Computed values

## β-Si3N4(0001) with 6.0 OH and 6.0 NH per nm², carrying the product of Mo(cht)(CO)3 → Mo(cht)(CO)2* + CO, reaction Mo(cht)(CO)2* + H2 → Mo(cht)(CO)2(H2) (which leaves the surface), 1.50 nm² supercell, gas pressure 10 Pa
transition-state theory on rev-vdW-DF2//r2SCAN+rVV10 results
remark: not checked against measurements; the precursor's own reaction is doubtful; the slab has a lower form
Ea(from adsorbed state, 250 °C) in the Arrhenius rate law: 0.67 eV
log10 of the first-order rate constant for reaction of the adsorbed species, in s⁻¹, at 250 °C: 5.1
decadic logarithm of the reverse reaction rate constant, k in s⁻¹, at 250 °C: 8.3
log10 γ (γ = reaction probability per collision) at 250 °C: -7.8